Simulation summary

Q: What does PBEsol ΔSCF on r²SCAN+rVV10 geometries give for an O atom (in C10H12HfLaO3; bonded to Hf and La; accepting an H bond from O) of the adsorbed product of the step Hf-O-H* + LaCp3 → Hf-O-La(C5H5)2* + CpH (earlier: HfCl4 binds at O-H and loses Cl as HCl, then H2O replaces the grafted group's Cl with OH, releasing HCl (three times)) on α-cristobalite SiO2(101) with 4.9 Q³ silanols/nm² (adsorbate coverage of 0.61 per nm²) (remark: its lab check passed, but had no case like this; the product may have lower forms)?
A: The O 1s core-level binding energy (CLBE, from the surface's pre-adsorption vacuum level, aligned to one measured peak) is 535.68 eV and the XPS chemical shift of O 1s from the substrate component is -2.26 eV.